When a neutral O interstitial in TaNbO5 (Pmc21) (28-atom cell, from the pure elements) is calculated with DFT-r2SCAN (remark: doubtful: it includes the strain energy of another functional's geometry), the formation energy is 1.4 eV.
We ran DFT-PBEsol on the (11-20) facet of Ga5PAs2Sb2 (R3m) (6.2 Å slab) and found that its ionization potential is 4.9 eV.
We ran DFT-PBE on rock-salt TaC (Fm-3m) (remark: doubtful) and found that its density of states within about 0.4 eV of the Fermi level is 0.318 states/eV per atom.
We ran DFT-PBEsol on CsCl-type SiCo and found that its largest spin moment on one atom is 0.542 μB.
We ran PBE+rVV10L on the (001) surface of reidite (ZrSiO4) (I41/a) (13.3 Å film) and found that its electron affinity is 3.4 eV.
When the (11-20) surface of MgScGaO4 (R3m) (4.9 Å film) is calculated with DFT-HSE06, the theoretical band gap is 4.5 eV.
We ran r2SCAN+rVV10 on ReSTe (R3m) and found that its density of states within about 0.2 eV of the Fermi level is 0.765 states/eV per atom and its mean Fermi velocity is 3.052 10⁵ m/s.
When a neutral tellurium-site vacancy (site 3 of 3) in monoclinic NbTe2 (Nb-rich environment, 27 atoms per supercell) is calculated with PET-OMAD-S (machine-learned potential), the formation energy is 1.9 eV.